Simulation summary

GGA-PBEsol gives F solute at the 52.2° asymmetric (3 -4 0)/(2 -11 10) boundary, Σ75, in FCC Cu (lowest-energy structure located, 2.09 solutes per nm²) (remark: not checked against measurements) a segregation energy from its most stable site in bulk Cu (negative if bound) (mean per solute atom) of -1.28 eV.